First-principles data

tetragonal CsAuBr3 perovskite (I4/mmm) by PBEsol => C33 32.49 GPa, C44 4.39 GPa, Poisson's ratio from the Hill-averaged bulk and shear moduli 0.319, longitudinal acoustic velocity (polycrystalline average) 2.135 km/s, isotropic aggregate VS 1.100 km/s, ΘD (elastic) 114.4 K
GeC (R-3m), ε_biax = +1.2% in the (0001) plane by PBEsol => C33 402.5 GPa, C44 97.30 GPa, strain energy 4.597 meV per atom, average of the two in-plane principal stresses (tension taken as positive) 5.039 GPa, Poisson's ratio from the Hill-averaged bulk and shear moduli 0.162, longitudinal acoustic velocity (polycrystalline average) 7.556 km/s
WTiGe2Si2 (P4mm) by PBEsol => C33 347.4 GPa, C44 174.5 GPa, direction-averaged Drude plasma frequency 4.467 eV, in-plane Drude plasma frequency 4.820 eV, Drude plasma frequency for light polarized along c 3.660 eV, mean ρ0 × λ over crystal directions 14.59 10⁻¹⁶ Ω m²
chalcopyrite AgAlTe2 by PBEsol => C33 62.74 GPa, C44 23.70 GPa, Poisson's ratio from the Hill-averaged bulk and shear moduli 0.343, longitudinal acoustic velocity (polycrystalline average) 3.686 km/s, isotropic aggregate VS 1.800 km/s, ΘD (elastic) 194.0 K
ordered Cd0.5Zn0.5Se (P-4m2), ε_[001] = -2%, uniaxial by PBEsol => C33 74.29 GPa, C44 28.61 GPa, strain energy 1.159 meV per atom, Poisson's ratio from the Hill-averaged bulk and shear moduli 0.346, longitudinal acoustic velocity (polycrystalline average) 3.946 km/s, isotropic aggregate VS 1.914 km/s
CdGeN2 (R3m) by PBEsol => C33 297.2 GPa, C44 42.21 GPa, Poisson's ratio from the Hill-averaged bulk and shear moduli 0.342, longitudinal acoustic velocity (polycrystalline average) 5.394 km/s, isotropic aggregate VS 2.642 km/s, ΘD (elastic) 371.2 K
SrGaSnH (P3m1) by PBEsol => C33 53.36 GPa, C44 32.70 GPa, Poisson's ratio from the Hill-averaged bulk and shear moduli 0.194, longitudinal acoustic velocity (polycrystalline average) 4.059 km/s, isotropic aggregate VS 2.502 km/s, ΘD (elastic) 296.6 K
ordered Mg0.5Cd0.5Se (R-3m) by PBEsol => C33 113.9 GPa, C44 36.34 GPa, Poisson's ratio from the Hill-averaged bulk and shear moduli 0.273, longitudinal acoustic velocity (polycrystalline average) 4.518 km/s, isotropic aggregate VS 2.524 km/s, ΘD (elastic) 301.4 K
delafossite AgInO2, ε_biax = +1% in the (0001) plane by PBEsol => C33 307.2 GPa, C44 11.92 GPa, strain energy 1.391 meV per atom, average of the two in-plane principal stresses (tension taken as positive) 1.881 GPa, Poisson's ratio from the Hill-averaged bulk and shear moduli 0.378
HfSiO4 (I41/amd), at 12 GPa by PBEsol => C33 550.2 GPa, C44 117.7 GPa, Poisson's ratio from the Hill-averaged bulk and shear moduli 0.321, longitudinal acoustic velocity (polycrystalline average) 7.776 km/s, isotropic aggregate VS 3.996 km/s, ΘD (elastic) 613.0 K
Ge2SiC (P-4m2) by PBEsol => C33 204.7 GPa, C44 94.82 GPa, Poisson's ratio from the Hill-averaged bulk and shear moduli 0.226, empirical-model Hv 11.26 GPa, longitudinal acoustic velocity (polycrystalline average) 6.671 km/s, isotropic aggregate VS 3.971 km/s
Ta2AsP (P-6m2) by r2SCAN => C33 416.5 GPa, C44 194.6 GPa, direction-averaged Drude plasma frequency 2.015 eV, in-plane Drude plasma frequency 1.734 eV, Drude plasma frequency for light polarized along c 2.484 eV, mean ρ0 × λ over crystal directions 56.35 10⁻¹⁶ Ω m²
GaBAs2 (R3m) by PBEsol => C33 225.6 GPa, C44 58.39 GPa, Poisson's ratio from the Hill-averaged bulk and shear moduli 0.216, empirical-model Hv 9.727 GPa, longitudinal acoustic velocity (polycrystalline average) 5.782 km/s, isotropic aggregate VS 3.481 km/s
ilmenite-type KSbO3 by PBEsol => C33 88.06 GPa, C44 23.67 GPa, Poisson's ratio from the Hill-averaged bulk and shear moduli 0.295, longitudinal acoustic velocity (polycrystalline average) 5.117 km/s, isotropic aggregate VS 2.761 km/s, ΘD (elastic) 368.2 K
TiTa2NbC4 (I-4m2) by PBEsol => C33 708.7 GPa, C44 189.8 GPa, Poisson's ratio from the Hill-averaged bulk and shear moduli 0.213, longitudinal acoustic velocity (polycrystalline average) 7.654 km/s, isotropic aggregate VS 4.620 km/s, ΘD (elastic) 689.7 K
GaBP2 (P-4m2) by PBEsol => C33 228.1 GPa, C44 100.8 GPa, Poisson's ratio from the Hill-averaged bulk and shear moduli 0.210, empirical-model Hv 12.68 GPa, longitudinal acoustic velocity (polycrystalline average) 7.736 km/s, isotropic aggregate VS 4.686 km/s